the reaction ScCp2Cl* → Sc(cyclo[CCHCHCHCH])CpCl* + H* on Al/Sc-terminated Al3Sc(111) precovered with 2.5 (Cp) per nm² (2.03 nm² cell) was studied in optB88-vdW//rev-vdW-DF2 (remark: the same calculation in rev-vdW-DF2 missed its lab check on clean surfaces' barriers; the surface itself rearranges), where its ΔEa,app (covered − clean), with gas-phase reference states equals 0.81 eV.
A surface As atom (bonded to 3 Ga, and to Hf of the adsorbate; 0.1 Å below the adsorbate-free surface's top heavy atom) beside intact adsorbed Hf(NMe2)4 on bare GaAs (110) substrate (coverage 0.74 per nm²) was studied in r2SCAN ΔSCF on r2SCAN+rVV10 geometries (remark: its lab check passed, but had no case like this; its calibration, in a metal, may not carry over), where its BE(As 3d5/2) relative to E_vac of the surface prior to adsorption (single-line experimental calibration) equals 45.34 eV.
Within DD-r2SCAN, As on In's site in zinc-blende InP [F-43m] (net spin 0 μB at charge +2 and 1 μB at charge +1) (remark: such values missed their lab check) is found to have a Franck–Condon shift dFC in charge state +2, from the geometry of charge state +1 of 0.26 eV, a SHR in charge state +2, from the geometry of charge state +1 of 10, a ħω_eff, charge state q = +2, along the +2/+1 configuration coordinate of 25 meV, a Franck–Condon shift dFC in charge state +1, from the geometry of charge state +2 of 0.28 eV, a SHR in charge state +1, from the geometry of charge state +2 of 11 and a ħω_eff, charge state q = +1, along the +2/+1 configuration coordinate of 24 meV.
Within r²SCAN, Mg impurity at the Sigma 3 (111) symmetric tilt boundary about [1-10] in bcc W (most stable site, one solute atom per 0.70 nm²) is found to have a nearest W neighbor distance of the Mg solute of 2.90 Å, a Bader partial charge of the Mg impurity atom of 1.58 e and a Voronoi volume VV of solute Mg of 19.5 Å³.
A Zn atom (bonded to 5 O at 2.00 to 2.20 Å) in amorphous In-Zn-O with In:Zn = 2:1 (defect-free, quenched sample 7) was studied in LAK on r2SCAN geometries (remark: such values missed their lab check; a learned potential made the glass), where its zinc-67 quadrupolar coupling C_Q equals -12.9 MHz.
Within r2SCAN-D4/SMD//B3LYP-D4, HF2⁻ attack on Si(SiH3)3–Br (molecular model of silicon after a halogen etch) in water with rupture of the Si–Br bond (1 further explicit water, etchant at 1 mol/L, associative path) (remark: this method missed its lab check; no saddle was found, so a constrained structure stands in for it; in ωB97M-V/SMD it lies below a neighboring minimum, so is no barrier from that side; with so few waters the separated reactants lie too high, so the etchant seems too reactive) is found to have a free energy of the Si–F bond-forming transition state TS1 relative to the isolated reactants at 25 °C of 28.1 kJ mol⁻¹.
monoclinic (P21/c) Hf0.5Zr0.5O2 with Sc on 12.5% of the cation sites and compensating vacancies on 3.12% of the O sites (clamped to the polar phase's (001) plane at 0% biaxial strain, in its own lowest orientation, one quasi-random Hf14Zr14Sc4O62 cell) was studied in GGA-PBEsol (remark: not checked against measurements), where its relative energy (polar Pca2_1 film = 0) equals -40.8 meV per formula unit.
Within PBEsol ΔSCF on r2SCAN+rVV10 geometries, a Cl atom (in Cl5Si2; bonded to Si; Cl-Si 2.09 Å; one of 2 alike) of reacted Si2Cl6 (split into Cl5Si2 (on Cu) and Cl (on Cu)) on clean Cu(100) (coverage 0.99 per nm²) (remark: its lab check passed, but had no case like this; other products may be lower) is found to have an EB(Cl 2p3/2) (EF = 0, calibrated to one experimental line) of 199.00 eV.
the gas-phase ligand-exchange reaction Ir(acac)(CO)2 + TiCl4 → IrCl(CO)2 + Ti(acac)Cl3 (acac: acetylacetonate) was studied in transition-state theory with Eckart tunneling on ωB97M-V//ωB97X-D3(BJ) (remark: not checked against measurements), where its log10 of the ratio of reaction rate to collision rate at 100 °C in the high-pressure limit equals -8.2, its log10 of the ratio of reaction rate to collision rate at 200 °C in the high-pressure limit equals -7.7, its log10 of the ratio of reaction rate to collision rate at 300 °C in the high-pressure limit equals -7.3 and its log10 of the ratio of reaction rate to collision rate at 400 °C in the high-pressure limit equals -7.1.
Within r2SCAN+rVV10, the etch step *Zn + *SH + HCl(g) + H2O(g) → *Zn-Cl + H2O(g) + H2S(g) (HCl turning SH into H2S, with H2O as the proton's relay) on (110) surface of zinc-blende ZnS with a H2S coverage of one per top Zn, one third of it dissociated into SH and H (1.22 nm² cell) (remark: not checked against measurements; includes a rearrangement after desorption; the reference surface relaxed to a lower form) is found to have a desorption energy (E_des) of both product molecules of -0.01 eV.
Within LAK ΔSCF on r2SCAN geometries, a W atom (bonded to 1 O at 2.09 Å, 6 W at 2.50 to 3.14 Å and 1 La at 3.41 Å; bonded to the added La; in the electrode's outer plane that the polarization points towards) at La on Hf's site (2.4 Å into the orthorhombic Hf0.5Zr0.5O2 from the electrode's outer plane that the polarization points towards) in a stack of orthorhombic Hf0.5Zr0.5O2 capacitor with W(001) electrodes (remark: atoms' shifts narrowly missed their lab check; one small model of the interface) is found to have a W 4f7/2 core-electron binding energy (CEBE) from the Fermi level, with one-line calibration to experiment of 31.10 eV and a W 4f core-level shift relative to the mean binding energy inside the defect-free electrode of 0.09 eV.
Within binary-encounter-Bethe (BEB) theory on G0W0 levels//ωB97X-D3(BJ), gaseous Si(iPr)F2 (name: difluoro(isopropyl)silicon) (remark: not checked against measurements) is found to have an electron impact energy at maximum σ_ion of 83 eV.